When Zr4S3SeTe4 (P3m1) is calculated with r2SCAN (remark: doubtful: it includes the strain energy of another functional's geometry), the energy of formation is -1.39 eV per atom.